DFT results

When gaseous SiFClBr2⁻ (doublet, anion of: dibromochlorofluorosilane) is calculated with ωB97X-D3(BJ), the Cl-Si-F angle is 103 degrees.